Calculated properties

compound & system & theory & remark & result \\
\hline
non-crystalline In-Zn oxide of metal composition In:Zn = 1:2 & O atom (bonded to 1 In and 3 Zn; 3.93 Å from the defect) at an O vacancy holding two H (charge +2; as one H on metal and a hydroxyl; the missing O was bonded to 1 In and 3 Zn; nearest metals Zn at 1.9 Å, Zn at 2.0 Å, In at 2.2 Å, Zn at 2.2 Å and Zn at 2.8 Å) & HSE06 on r2SCAN geometries & such values missed their lab check; a learned potential made the glass & C_Q (e²qQ/h) of ¹⁷O 2.44 MHz \\
amorphous In-Ga-Zn-O (In:Ga:Zn = 1:4:1) & O atom (bonded to 1 In, 2 Ga and 1 Zn; to 1 In and 2 Ga without the defect; 2.96 Å from the defect) at an O vacancy holding one H (charge +1; as H on metal; the missing O was bonded to 2 Ga and 1 Zn; nearest metals Zn at 1.6 Å, Ga at 1.7 Å, Ga at 3.1 Å, Ga at 3.1 Å and Ga at 3.3 Å) & HSE06 on r2SCAN geometries & such values missed their lab check; a learned potential made the glass & C_Q (e²qQ/h) of ¹⁷O 4.84 MHz \\
amorphous In-Ga-Zn oxide (In:Ga:Zn = 1:1:2) & O atom (bonded to 2 Ga and 1 Zn at 1.86 to 1.93 Å), defect-free, quenched sample 8 & HSE06 on r2SCAN geometries & such values missed their lab check; a learned potential made the glass & C_Q (e²qQ/h) of ¹⁷O 5.48 MHz \\
amorphous In-Ga-Zn oxide (In:Ga:Zn = 1:3:6) & O atom (bonded to 4 Zn; to 5 Zn without the defect; 1.67 Å from the defect) at an O vacancy (charge +2; the missing O was bonded to 1 In and 3 Zn; nearest metals Zn at 2.0 Å, Zn at 2.0 Å, In at 2.4 Å, Zn at 2.5 Å and Zn at 2.9 Å) & HSE06 on r2SCAN geometries & such values missed their lab check; a learned potential made the glass & C_Q (e²qQ/h) of ¹⁷O -2.49 MHz \\
amorphous In-Ga-Zn oxide (In:Ga:Zn = 3:2:1) & O atom (bonded to 1 In and 3 Zn at 1.95 to 2.25 Å), defect-free, quenched sample 7 & r²SCAN & such values missed their lab check; a learned potential made the glass; the sign means little, as η is near 1 & C_Q (e²qQ/h) of ¹⁷O -2.04 MHz; quadrupolar asymmetry parameter ηQ 0.91 \\
amorphous InGaZnO4 generated with a cooling rate of 3 K/ps & O atom (bonded to 2 In and 1 Ga; 3.57 Å from the defect) at interstitial H (charge -1; as a hydroxyl; nearest metals Zn at 2.5 Å, In at 2.6 Å, In at 2.7 Å, In at 2.7 Å and In at 2.7 Å) & HSE06 on r2SCAN geometries & such values missed their lab check; a learned potential made the glass; metals trap two of the electrons, and in HSE06 such forms are almost never as stable as charge +1; includes a lasting rearrangement of the glass & C_Q (e²qQ/h) of ¹⁷O 6.29 MHz \\
non-crystalline Ga-Zn oxide of metal composition Ga:Zn = 5:1 & O atom (bonded to 1 Ga and 2 Zn at 1.85 to 1.97 Å), pristine, quenched model 6 & HSE06 on r2SCAN geometries & such values missed their lab check; a learned potential made the glass; the sign means little, as η is near 1 & C_Q (e²qQ/h) of ¹⁷O -4.48 MHz \\
non-crystalline Ga-Zn oxide of metal composition Ga:Zn = 1:1 & O atom (bonded to 2 Ga and 2 Zn; to 2 Ga and 1 Zn without the defect; 2.90 Å from the defect) at interstitial H (charge +1; as a hydroxyl; nearest metals Zn at 2.5 Å, Ga at 2.5 Å, Zn at 2.5 Å, Zn at 2.6 Å and Ga at 2.8 Å) & HSE06 on r2SCAN geometries & such values missed their lab check; a learned potential made the glass; includes a lasting rearrangement of the glass & C_Q (e²qQ/h) of ¹⁷O -2.75 MHz \\
amorphous In-Ga-Zn-O (In:Ga:Zn = 5:1:6) & O atom (bonded to 4 Zn; 3.13 Å from the defect) at an O vacancy (charge 0; the missing O was bonded to 2 In and 2 Zn; nearest metals In at 1.6 Å, In at 1.9 Å, Zn at 2.3 Å, Zn at 2.7 Å and Zn at 2.9 Å) & HSE06 on r2SCAN geometries & such values missed their lab check; a learned potential made the glass & C_Q (e²qQ/h) of ¹⁷O 1.78 MHz \\
amorphous In-Ga-Zn-O (In:Ga:Zn = 2:1:1) & O atom (bonded to 1 In, 1 Ga and 2 Zn; 3.30 Å from the defect) at an O vacancy (charge 0; the missing O was bonded to 3 In and 1 Zn; nearest metals Zn at 1.5 Å, In at 2.1 Å, In at 2.1 Å, In at 2.6 Å and In at 3.5 Å) & LAK on r2SCAN geometries & such values missed their lab check; a learned potential made the glass; it may ionize in a larger cell & C_Q (e²qQ/h) of ¹⁷O 2.74 MHz \\
non-crystalline In-Ga oxide of metal composition In:Ga = 1:1 & O atom (bonded to 1 In and 2 Ga; 2.88 Å from the defect) at an O vacancy (charge +2; the missing O was bonded to 1 In and 2 Ga; nearest metals Ga at 1.8 Å, In at 1.9 Å, Ga at 2.9 Å, Ga at 3.2 Å and In at 3.7 Å) & LAK on r2SCAN geometries & such values missed their lab check; a learned potential made the glass & C_Q (e²qQ/h) of ¹⁷O 5.12 MHz \\
amorphous In-Ga-Zn-O (In:Ga:Zn = 1:2:1) & O atom (bonded to 1 Ga and 2 Zn; 3.39 Å from the defect) at an O vacancy (charge +2; the missing O was bonded to 1 In and 2 Ga; nearest metals Ga at 2.0 Å, In at 2.4 Å, Ga at 3.0 Å, Ga at 3.1 Å and Ga at 3.2 Å) & r²SCAN & such values missed their lab check; a learned potential made the glass; the sign means little, as η is near 1 & C_Q (e²qQ/h) of ¹⁷O 4.92 MHz; quadrupolar asymmetry parameter ηQ 0.97 \\